* Mg2MnO4 (P4122), (110) surface, slab: large: the study of adsorption in HSE06 (starting from r2SCAN's structures) E$_{ads}$ of CO (HSE06) -0.25 eV
* Mn$_4$NiO$_5$ (I4/m), (001) face, slab: large: the study of adsorption in HSE06 (starting from r2SCAN's structures) E$_{ads}$ of CO (HSE06) -0.13 eV
* InScAg$_2$S$_4$ (P2/m), (110) face, slab: large: the study of adsorption in HSE06 (starting from r2SCAN+rVV10's structures) E$_{ads}$ of CO (HSE06) -0.36 eV
* CuNaTe (I4$_1$md), (110) face: the study of adsorption in HSE06 (starting from r2SCAN's structures) E$_{ads}$ of CO (HSE06) -0.51 eV